* Pb2HgI3Cl [Cm]: HISS (remark: doubtful: the cell and its end members may not have kept one structure) E_mix (ref. HgPb2Cl4 and HgPb2I4, both C2/m) 7.595 meV/atom